Computed values

At the DFT-HSE06 level, Mg_In-H complex near the a-Al2O3/a-In3GaZn2O8 interface (d_int = 2.4 Å (in a-In3GaZn2O8, from interface #1)) (remark: one site in one model; a metastable level; the glass itself may hold the carrier; involves a charge at which the stack's own anions bond to each other; this method missed its lab check) shows a (+2/+1) charge transition level above the VBM of amorphous In3GaZn2O8 of 1.85 eV.
At the DFT-HSE06 level, a V_O complex with 2 N replacing 2 neighboring O, near the a-HfO2/a-In3GaZn2O8 interface (d_int = 0.1 Å (in a-HfO2, from interface #1)) (remark: one site in one model; the glass itself may hold the carrier; involves a charge at which two N have bonded as N2 or its anion; the defect moves or rebonds away from this site; this method missed its lab check) shows a (+6/+5) charge transition level above the VBM of amorphous In3GaZn2O8 of 1.47 eV and a (+5/+3) charge transition level above the VBM of amorphous In3GaZn2O8 of 1.51 eV.